r²SCAN run on rhodium silicide (RhSi) (Pnma), added Cl atom, having taken the site of one Si, which it pushed off (remark: may depend on the cell's size) finished: relaxation volume V_rel calculated with a supercell of 192 lattice sites = 20.7 Å3, minimum interatomic distance between the defect atom and Rh = 2.26 Å, Q_Bader(Cl), defect atom = -0.45 e
GGA-PBEsol run on rutile germanium oxide (P42/mnm), vanadium interstitial defect, in the lowest form on its migration path (remark: not checked against measurements) finished: relaxation volume in charge state +3 with the Fermi level at the valence band maximum = 19.9 Å3, relaxation volume ΔV_rel of the +3 charge state, Fermi energy at the conduction band edge = 44.6 Å3